DFT results

compound & space group & system & theory & remark & bond length d of the most stretched Rh–Rh pair at a tensile strain of 0% [Å] & bond length d of the most stretched Rh–Rh pair at a tensile strain of 1% [Å] & bond length d of the most stretched Rh–Rh pair at a tensile strain of 2.5% [Å] & bond length d of the most stretched Rh–Rh pair at a tensile strain of 5% [Å] & bond length d of the most stretched Rh–Rh pair at a tensile strain of 7.5% [Å] & bond length d of the most stretched Rh–Rh pair at a tensile strain of 10% [Å] \\
\hline
Rh & Fm-3m & under a constant hydrostatic pressure of 4 GPa, in tension along [100], other stresses relaxed, stress and strain counted from the hydrostatic state & r2SCAN & run without spin, though a magnetic state lies lower at the highest stress & 2.675 & 2.684 & 2.699 & 2.725 & 2.752 & 2.780 \\